Crystal, System, Theory, Remark, Result
"Ru (0001), bare", "MoO2Cl2 adsorbed on a full inhibitor layer of acetic acid (bound by AcOH → C2H3O2* + ½ H2; 7.6 per nm²), less one molecule per cell,, 1.57 nm² cell, gas at 10 Pa", transition-state theory on r2SCAN+rVV10, "not checked against measurements; the adsorbed precursor is ionized, so this holds only at about one per cell; with estimated vibrations", "log10 of the equilibrium fractional coverage by the intact molecule, ignoring reactions (400 °C) -8.2"
amorphous Al₂O₃ with 7.2 OH per 100 Å² of surface, "Mo(CO)6 adsorbed on a full inhibitor layer of benzenethiol (bound by PhSH + OH* → C6H5S* + H2O; 2.7 per nm²), less one molecule per cell,, 1.11 nm² cell, gas at 10 Pa", transition-state theory on r2SCAN+rVV10, not checked against measurements; a better pose may have been missed; one patch of a glass that a learned potential made; the slab has a lower form; with estimated vibrations, "log10 of the equilibrium fractional coverage by the intact molecule, ignoring reactions (250 °C) -7.0"
bare Mo(110), "HfCl4 adsorbed on a full inhibitor layer of acetic acid (bound by AcOH → C2H3O* + O* + ½ H2; 3.9 per nm²), less one molecule per cell,, 1.54 nm² cell, gas at 10 Pa", transition-state theory on optB88-vdW//r2SCAN+rVV10, not checked against measurements; with estimated vibrations, "log10 of the equilibrium fractional coverage by the intact molecule, ignoring reactions (250 °C) 0.0"
amorphous InGaZnO₄ with 6.9 OH per 100 Å² of surface, "MoO2Cl2 adsorbed, 1.16 nm² cell, gas at 10 Pa", transition-state theory on optB88-vdW//r2SCAN+rVV10, not checked against measurements; one patch of a glass that a learned potential made; the adsorbed molecule has a nearly broken bond; the slab has a lower form, "log10 of the equilibrium fractional coverage by the intact molecule, ignoring reactions (250 °C) 0.0"
amorphous HfO₂ with 6.7 OH per 100 Å² of surface, "hexanethiol adsorbed, 1.19 nm² cell, gas at 10 Pa", transition-state theory on rev-vdW-DF2//r2SCAN+rVV10, not checked against measurements; one patch of a glass that a learned potential made, "log10 of the equilibrium fractional coverage by the intact molecule, ignoring reactions (250 °C) -4.5"
"W (110), bare", "MoCl5 adsorbed on a full inhibitor layer of pyridine (bound by pyridine → C5H4N* + ½ H2; 4.7 per nm²), less one molecule per cell,, 1.48 nm² cell, gas at 10 Pa", transition-state theory on optB88-vdW//r2SCAN+rVV10, "not checked against measurements; the inhibitors move aside, over an unknown barrier; with estimated vibrations", "log10 of the equilibrium fractional coverage by the intact molecule, ignoring reactions (400 °C) 0.0"
"NH₂/NH-terminated amorphous Si₃N₄ (4.3 NH₂/nm², 4.3 NH/nm²)", "bis(cyclopentadienyl)ruthenium adsorbed on a full inhibitor layer of acetylacetone (enol) (bound by Hacac + NH2* → C5H7O2* + NH3; 3.4 per nm²), less one molecule per cell,, 1.16 nm² cell, gas at 10 Pa", transition-state theory on ωB97M-V//r2SCAN+rVV10, not checked against measurements; one patch of a glass that a learned potential made; the slab has a lower form; with estimated vibrations, "log10 of the equilibrium fractional coverage by the intact molecule, ignoring reactions (250 °C) -5.4"
amorphous SiO₂ with 4.1 OH per 100 Å² of surface, "1,3-diisopropylimidazol-2-ylidene adsorbed, 1.45 nm² cell, gas at 10 Pa", transition-state theory on HSE06-D3(BJ)//r2SCAN+rVV10, not checked against measurements; one patch of a glass that a learned potential made; the slab has a lower form, "log10 of the equilibrium fractional coverage by the intact molecule, ignoring reactions (250 °C) 0.0"
bare C54 TiSi₂(001) surface, "tetrakis(dimethylamido)hafnium adsorbed on a full inhibitor layer of acetylacetone (enol) (bound by Hacac → C5H7O2* + H*; 2.6 per nm²), 1.57 nm² cell, gas at 10 Pa", transition-state theory on r2SCAN+rVV10, not checked against measurements; the slab has a lower form; with estimated vibrations, "log10 of the equilibrium fractional coverage by the intact molecule, ignoring reactions (250 °C) -9.1"
a-WO₃ with 4.1 OH/nm² (W native oxide model), "bis(cyclopentadienyl)ruthenium adsorbed, 1.46 nm² cell, gas at 10 Pa", transition-state theory on r2SCAN+rVV10, not checked against measurements; one patch of a glass that a learned potential made, "log10 of the equilibrium fractional coverage by the intact molecule, ignoring reactions (250 °C) -4.3"
"Si(100)-(2×1), with one H on each dimer atom", "Si2H6 adsorbed, 1.18 nm² cell, gas at 10 Pa", transition-state theory on HSE06-D3(BJ)//r2SCAN+rVV10, not checked against measurements, "log10 of the equilibrium fractional coverage by the intact molecule, ignoring reactions (250 °C) -7.0"
"Cu (111), bare", "bis(ethylcyclopentadienyl)ruthenium adsorbed on a full inhibitor layer of trichloro(propyl)silane (bound by Si(nPr)Cl3 → SiC3H7Cl2* + Cl*; 2.0 per nm²), less one molecule per cell,, 1.48 nm² cell, gas at 10 Pa", transition-state theory on optB88-vdW//r2SCAN+rVV10, not checked against measurements; with estimated vibrations, "log10 of the equilibrium fractional coverage by the intact molecule, ignoring reactions (250 °C) -1.9"